DFT results

When Na₂TiWN₄ (I-4, No. 82) is calculated with r2SCAN+SOC, the formation energy from the elements is -1.0 eV per atom.